Computed values

Q: What does ωB97M-V/C-PCM//B3LYP-D4 give for Sc–N bond breaking in ScF2(H2O)-NHSc(OH)2(H2O) (ScN model cluster) by H2O2(aq) with its O–O bond retained (explicit solvation by 3 further H2O, 1 mol dm⁻³ etchant, mechanism in which the metal first coordinates the new ligand) (remark: this method missed its lab check; the change with temperature is unreliable; the metal has fewer neighbors than in many solids, so may react far more easily than its film; the metal may hold too few waters; ωB97M-V's barriers on metals are below measured ones; forms with a further bridge, which can be much lower, were left out)?
A: The log10 of the per-bond transition state theory rate in s⁻¹ at 80 °C in 1 M etchant is 5.0.

Task: estimate the LC-ωPBE-D3(BJ)/SMD//B3LYP-D4 result for the cleavage of the Sn–O bond of the tin silicate cluster model SnF3-OSi(OH)3 by OH⁻ in water (3 extra explicit H2O, [etchant] = 1 M, hydrolysis pathway) (remark: this method missed its lab check; the change with temperature is unreliable; the metal has fewer neighbors than in many solids, so may react far more easily than its film; the metal may hold too few waters; ωB97M-V's barriers on metals are below measured ones; forms with a further bridge, which can be much lower, were left out).
Answer: log10 of the per-bond transition state theory rate in s⁻¹ at 80 °C in 1 M etchant 4.9

Task: estimate the PBE0-D3(BJ)/SMD//B3LYP-D4 result for the HF-mediated splitting of the Ge–O bond in the GeF3-OSi(OH)3 cluster model of germanium silicate in aqueous media (associative pathway, 3 additional explicit waters, etchant concentration 1 mol/L) (remark: this method missed its lab check; the change with temperature is unreliable).
Answer: log10 of the per-bond transition state theory rate in s⁻¹ at 80 °C in 1 M etchant 7.0

Q: What does PBE0-D3(BJ)/SMD//B3LYP-D4 give for the aqueous cleavage of the Ge-O bond of Ge(GeH3)3-OGeH3 (a cluster model of germanium's native oxide) by HF with H3O⁺ (1 M pre-complexed etchant, +3 explicit H2O, associative route) (remark: this method missed its lab check; the change with temperature is unreliable)?
A: The common logarithm of the transition-state theory (TST) rate per bond per second with 1 molar pre-associated etchant at 80 °C is 8.3.